When cleavage through a sheet of Sn on Ir sites in the (111) plane of Ir (Fm-3m) (3.91 Sn per nm² or 1 per 4 primitive cells of the plane, neutral cell, cut between atomic planes 2.22 Å apart) is calculated with DFT-r2SCAN (remark: this method missed its lab check), the segregation energy per Sn atom from the bulk to the relaxed fracture surface (negative for an embrittler) is -1.77 eV and the relaxed (W_sep − W_sep,pure)/W_sep,pure is -22.0 %.